Computed values

r2SCAN gives a Zn atom (bonded to 4 O; 3.23 Å from the defect) at an O vacancy holding one H (charge -1; as H on metal; the missing O was bonded to 1 In and 2 Zn; nearest metals Zn at 1.2 Å, In at 1.8 Å, Zn at 2.0 Å, Zn at 3.2 Å and Zn at 3.3 Å) in amorphous 2:1:3 indium-gallium-zinc oxide (remark: such values missed their lab check; a learned potential made the glass; it may ionize in a larger cell; metals trap two of the electrons, and in HSE06 such forms are almost never as stable as charge +1; the sign means little, as η is near 1) a quadrupole coupling C_Q of ⁶⁷Zn of 10.7 MHz and a field-gradient asymmetry η of 0.90.
HSE06 on r2SCAN geometries gives a Zn atom (bonded to 5 O at 1.99 to 2.15 Å) in amorphous 2:1:1 indium-gallium-zinc oxide (defect-free, quenched sample 8) (remark: such values missed their lab check; a learned potential made the glass) a quadrupole coupling C_Q of ⁶⁷Zn of 19.5 MHz.